DFT results

N replacing As complexed with an As vacancy (N(As)–V(As)) in zincblende GaAs (F-43m, No. 216) (charge +1, atom: As with 4 Ga at 2.45 to 2.51 Å, 3.9 Å from the defect) was studied in HSE06 ΔSCF on r2SCAN geometries (remark: such values missed their lab check; one k-point can split like atoms by about 0.3 eV), where its As 3d core-level shift relative to the perfect crystal equals 0.41 eV.